{"formula": "hcp elemental magnesium", "case": "+3% biaxial strain in the (0001) plane", "xc": "r²SCAN", "remark": "doubtful: the k-mesh, or the interpolation on it, may be too coarse", "energy relative to the unstrained cell [meV/atom]": 11.11, "mean in-plane stress, positive in tension [GPa]": 2.615}